Q: What does DFT (r2SCAN) give for the (110) surface of rutile IrO2 (16.0 Å thick film)?
A: The workfunction is 6.0 eV.